DFT results

Within r²SCAN+rVV10, HfO2:In (Pca2₁, 6.25% cation-site substitution, 1.56% of O sites vacant for charge balance) ((111) thin film, in-plane biaxial strain +2%, one Hf30In2O63 quasirandom supercell, homogeneous ferroelectric switching along the Pbcm path in which O²⁻ penetrates the cation planes) (remark: not checked against measurements) is found to have a polarization switching barrier of 199.4 meV per formula unit, an energy of the switched state referenced to the as-built state, dopants staying on the same sites of 13.2 meV per formula unit, a Ps along c (ΔP/2) of 71.3 μC/cm2 and an out-of-plane Ps of 40.6 μC/cm2. Within PBEsol, wurtzite AlN:Mg,Zr (25 cation% Mg, 25 cation% Zr, substituted only in every second basal plane) (unstressed, Al24Mg12Zr12N48 simulation cell, collective (uniform) polarization switching through a layered hexagonal intermediate structure) (remark: not checked against measurements) is found to have a polarization switching barrier of 42.6 meV per formula unit, an energy of the switched state referenced to the as-built state, dopants staying on the same sites of 0.0 meV per formula unit and a Ps along c (ΔP/2) of 109.6 μC/cm2. Hf/C co-substituted wurtzite Al0.75Sc0.25N (2.08% of cation sites Hf, 2.08% of anion sites C) (stress-free, single Al35Sc12HfCN47 special quasirandom structure, lowest-barrier path found without constraints for polarization reversal in 48 formula units) was studied in HSE06 on r²SCAN+rVV10 geometries (remark: not checked against measurements), where its polarization switching barrier equals 65.0 meV per formula unit. Within r²SCAN+rVV10, Mg-Ti co-doped wurtzite Al0.75Sc0.25N with 8.33% Mg and 8.33% Ti on the cation sites (zero external stress, single Al28Sc12Ti4Mg4N48 SQS cell, concerted ferroelectric switching via layered hexagonal geometry) (remark: not checked against measurements) is found to have a polarization switching barrier of 55.7 meV per formula unit, an energy of the switched state referenced to the as-built state, dopants staying on the same sites of 11.2 meV per formula unit and a Ps along c (ΔP/2) of 108.4 μC/cm2. Within HSE06 on r²SCAN+rVV10 geometries, Hf0.5Zr0.5O2:Er (Pca2₁, 6.25% cation-site substitution, 1.56% of O sites vacant for charge balance) ((001) film with εxx = εyy = -2% in the film plane, one Hf15Zr15Er2O63 SQS supercell, all polar units switched together via the tetragonal phase) (remark: not checked against measurements) is found to have a polarization switching barrier of 41.7 meV per formula unit. wurtzite AlN with Mg on 25% of the cation sites and Hf on 25% of the cation sites, with the dopants filling whole columns along c (stress-free, Al24Mg12Hf12N48 cell, uniform polarization reversal through the layered hexagonal structure) was studied in PBEsol (remark: not checked against measurements), where its polarization switching barrier equals 30.3 meV per formula unit, its energy of the switched state referenced to the as-built state, dopants staying on the same sites equals -1.5 meV per formula unit and its Ps along c (ΔP/2) equals 89.8 μC/cm2. polar orthorhombic (Pca21) HfO2 with Al on 6.25% of the cation sites and Nb on 6.25% of the cation sites ((001) film at -2% biaxial strain, one quasi-random Hf28Al2Nb2O64 cell, uniform polarization reversal with the polar and spacer layers swapping roles) was studied in LDA (remark: not checked against measurements), where its polarization switching barrier equals 78.6 meV per formula unit, its energy of the switched state referenced to the as-built state, dopants staying on the same sites equals 9.0 meV per formula unit and its Ps along c (ΔP/2) equals 59.7 μC/cm2. Ca-Ti co-doped wurtzite Al0.67Sc0.33N with 8.33% Ca and 8.33% Ti on the cation sites (zero external stress, single Al24Sc16Ti4Ca4N48 SQS cell, concerted ferroelectric switching via layered hexagonal geometry) was studied in PBEsol (remark: not checked against measurements), where its polarization switching barrier equals 32.8 meV per formula unit, its energy of the switched state referenced to the as-built state, dopants staying on the same sites equals 19.6 meV per formula unit and its Ps along c (ΔP/2) equals 91.6 μC/cm2. Within LDA, La-doped polar orthorhombic HfO2 (Pca2₁) with La on 12.5% of cation sites, compensating vacancies on 3.12% of O sites, and the dopants filling adjacent cation planes normal to b in turn (uniform P → −P switching, polar ↔ spacer layer conversion, unstressed Hf28La4O62 cell) (remark: not checked against measurements) is found to have a polarization switching barrier of 58.8 meV per formula unit, an energy of the switched state referenced to the as-built state, dopants staying on the same sites of 33.8 meV per formula unit and a Ps along c (ΔP/2) of 42.3 μC/cm2. polar orthorhombic (Pca21) HfO2 with Gd on 6.25% of the cation sites and compensating vacancies on 1.56% of the O sites ((001) film at -3% biaxial strain, one quasi-random Hf30Gd2O63 cell, lowest unconstrained path found for polarization reversal in 32 formula units) was studied in PBEsol (remark: not checked against measurements; the path passes a structure below both polar states), where its polarization switching barrier equals 24.1 meV per formula unit. Within LDA, Hf0.75Zr0.25O2:Al (Pca2₁, 6.25% cation-site substitution, 1.56% of O sites vacant for charge balance) (cell relaxed to zero stress, single Hf23Zr7Al2O63 SQS, all units switched together through Pbcm, oxygen penetrating the cation planes) (remark: not checked against measurements) is found to have a polarization switching barrier of 141.4 meV per formula unit, an energy of the switched state referenced to the as-built state, dopants staying on the same sites of 9.3 meV per formula unit and a Ps along c (ΔP/2) of 70.9 μC/cm2. polar orthorhombic (Pca21) ZrO2 with In on 6.25% of the cation sites and compensating vacancies on 1.56% of the O sites ((111) film at -2% biaxial strain, one quasi-random Zr30In2O63 cell, uniform polarization reversal with oxygen crossing the cation planes, through Pbcm) was studied in r2SCAN (remark: not checked against measurements), where its polarization switching barrier equals 139.4 meV per formula unit, its energy of the switched state referenced to the as-built state, dopants staying on the same sites equals 8.1 meV per formula unit and its Ps along c (ΔP/2) equals 67.4 μC/cm2. polar orthorhombic (Pca21) HfO2 with Ca on 6.25% of the cation sites and compensating vacancies on 3.12% of the O sites ((001) film at +2% biaxial strain, one quasi-random Hf30Ca2O62 cell, uniform polarization reversal with oxygen crossing the cation planes, through Pbcm) was studied in LDA (remark: not checked against measurements), where its polarization switching barrier equals 148.2 meV per formula unit, its energy of the switched state referenced to the as-built state, dopants staying on the same sites equals 0.0 meV per formula unit and its Ps along c (ΔP/2) equals 65.1 μC/cm2. Within r²SCAN+rVV10, Na-Al co-doped wurtzite ZnO with 25% Na and 25% Al on the cation sites (zero external stress, single Zn24Na12Al12O48 SQS cell, concerted ferroelectric switching via layered hexagonal geometry) (remark: not checked against measurements) is found to have a polarization switching barrier of 51.2 meV per formula unit, an energy of the switched state referenced to the as-built state, dopants staying on the same sites of -9.8 meV per formula unit and a Ps along c (ΔP/2) of 79.1 μC/cm2. Within LDA, Li-Hf co-doped wurtzite AlN with 8.33% Li and 16.7% Hf on the cation sites (zero external stress, single Al36Hf8Li4N48 SQS cell, concerted ferroelectric switching via layered hexagonal geometry) (remark: not checked against measurements) is found to have a polarization switching barrier of 71.6 meV per formula unit, an energy of the switched state referenced to the as-built state, dopants staying on the same sites of 2.4 meV per formula unit and a Ps along c (ΔP/2) of 119.2 μC/cm2. Within PBEsol, Zn-Hf co-doped wurtzite GaN with 16.7% Zn and 16.7% Hf on the cation sites ((0001) film, equibiaxial strain 0%, one SQS realization (Ga32Zn8Hf8N48), lowest unconstrained path found for polarization switching in 48 f.u.) (remark: not checked against measurements) is found to have a polarization switching barrier of 90.6 meV per formula unit.